Crystal & System & Functional & Remark & Result \\
\hline
amorphous Ga2O3 & Ga atom (bonded to 5 O; 3.95 Å from the defect) at an O vacancy holding one H (charge +1; as H on metal; the missing O was bonded to 3 Ga; nearest metals Ga at 1.8 Å, Ga at 1.9 Å, Ga at 2.4 Å, Ga at 3.3 Å and Ga at 3.6 Å) & r2SCAN meta-GGA & not checked against measurements; a learned potential made the glass; without the cell's charged background, about 0.2 eV higher per unit of positive charge; with the core hole its sign may differ & initial-state Ga 1s core-level binding energy shift relative to the Ga average in the defect-free film 0.04 eV; Ga 1s binding energy shift in the initial-state approximation, relative to the same atom without the defect 0.20 eV \\
reaction of SiHF$_{2}$-H with F⁻ in water that breaks the Si–H bond & associative pathway, 3 additional explicit waters, etchant concentration 1 mol/L & ωB97M-V/SMD//B3LYP-D4 & this method missed its lab check; no saddle was found, so a constrained structure stands in for it & ΔG of TS1 for Si-F bond formation at 25 °C with respect to the separate reactants 29.7 kJ/mol \\
O DB with three Hf back bonds near the amorphous HfO$_{2}$/monolayer MoS$_{2}$ interface & 2.0 Å into the a-HfO$_{2}$ from interface 1 & HSE06+D3(BJ) & one site in one model; the glass itself may hold the carrier; the carrier is trapped on other atoms nearby; this method missed its lab check & vertical level above valence band of monolayer MoS2 (charge 0 to -1) 1.82 eV; E$_{relax}$ after vertical transition (0 → -1) 1.52 eV; mass-weighted atomic displacement on charge capture or emission, ΔQ (0/-1) 5.5 amu^½ Å \\
gaseous Al(CF3)Cl⁻ & anion of: chloro(trifluoromethyl)aluminium & ωB97M-V//ωB97X-D3(BJ) & - & spin multiplicity of the lowest electronic state 1 \\
scission of surface-bound CCH$_{2}$CH$_{2}$CCCHCHC into surface-bound CCH$_{2}$CH$_{2}$C and CCHCHC on Ir(111) & - & rev-vdW-DF2 & not checked against measurements & reaction energy relative to isolated adsorbed species, without coadsorbate interactions -0.35 eV \\
α-cristobalite SiO2(101) with 4.9 single silanols per nm² & reaction O-Mo(NtBu)2(NMe2)* + H2O → O-Mo(NtBu)2(OH)* + HNMe2 (co-reactant's ligand exchange; following O-H* + Mo(NtBu)2(NMe2)2 → O-Mo(NtBu)2(NMe2)* + HNMe2; the grafted Mo is bonded to one O of the surface), 1.63 nm² cell & transition-state theory on HSE06-D3(BJ)//r2SCAN+rVV10 & r2SCAN+rVV10 missed its lab check on barriers; the products lie above the transition state & lg(r/s⁻¹) per free surface site, gas → TS, 1 Torr, 100 °C 2.8; lg(r/s⁻¹) per free surface site, gas → TS, 1 Torr, 200 °C 2.4; lg(r/s⁻¹) per free surface site, gas → TS, 1 Torr, 300 °C 2.2; lg(r/s⁻¹) per free surface site, gas → TS, 1 Torr, 400 °C 2.1; log10 k (s⁻¹) for barrier crossing from the adsorbed state, 100 °C 4.8; log10 k (s⁻¹) for barrier crossing from the adsorbed state, 200 °C 6.3 \\
surface reaction CH$_{3}$NCH* → CH$_{2}$NCH* + H* on the Si-terminated IrSi(011) surface (axes b < a < c) & - & r2SCAN+rVV10//rev-vdW-DF2 & the same calculation in rev-vdW-DF2 missed its lab check & activation energy from the adsorbed reactant 1.48 eV \\
the gas-phase reaction ZrF4 → ZrF3 + F & - & PBE0-D3(BJ) & - & d$_{reactant}$(Zr-F), leaving ligand 1.891 angstrom; summed Wiberg-Mayer bond order to the departing ligand 0.84; relaxed force constant of the cleaved bond, before cleavage 410 N/m; Bader fragment charge of the leaving ligand before dissociation -0.70 e; electronic dissociation energy to frozen fragments 663 kJ/mol \\
BH$_{2}$OC(CH$_{3}$)(CHC(CH$_{3}$)(O))* → BHOC(CH$_{3}$)(CHC(CH$_{3}$)(O))* + H* on Mo(321) & - & optB88-vdW//rev-vdW-DF2 & not checked against measurements & reaction energy relative to isolated adsorbed species, without coadsorbate interactions -0.61 eV \\
gaseous Ni(N2) & name: (dinitrogen)nickel & PBE0-D3(BJ)//ωB97X-D3(BJ) & not checked against measurements; the double hybrid and the other functionals disagree & electron affinity (vertical) 0.67 eV; electron affinity (adiabatic, anion in loosely held pieces) 0.75 eV \\
HNEt2 adsorbed on bare Co(0001) & coverage 1.19 × 10¹⁴ cm⁻², molecular state & rev-vdW-DF2 & - & shortest N(adsorbate)-Co(surface) bond length 2.14 angstrom \\
am-HfO$_{2}$ with 6.7 F per nm² of surface & reaction Hf* + 4 F* + SiCl4(g) → Hf vacancy + HfF3Cl(g) + SiFCl3(g) at a top Hf atom (originally bonded to 5 F and 1 O), cell area 1.19 nm² & ωB97M-V//r2SCAN+rVV10 & r2SCAN+rVV10 missed its lab check on which materials etch; one patch of a glass that a learned potential made; the surface is metastable, as it has a lower form & overall reaction energy per atom removed 4.14 eV \\